Calculated properties

| compound | space group | functional | ΔE_f [eV atom⁻¹] |
|---|---|---|---|
| orthorhombic WRu6Ti5 | Cmmm | LDA | -0.6 |
| Mg3LuTi2N3O3 | C2/m | HSE | -2.1 |
| Hf4MnRu | Pmmn | PET-OMat-S (machine-learned potential) | -0.3 |
| tetragonal Y2Ga2Si2N | I4/mmm | r²SCAN | -0.5 |